First-principles data

r²SCAN gives orthorhombic Nb2PdPt3 (Pmm2) a N(E_F) of 0.57 per eV per atom. r²SCAN+U predicts that monoclinic CrO4Re (C2/m) has a N(E_F) of 0.081 per eV per atom. r²SCAN gives TiNiAl (P-62m) a N(E_F) of 0.53 per eV per atom. r²SCAN predicts that tetragonal FePt4 (I4/m) has a N(E_F) of 0.99 per eV per atom.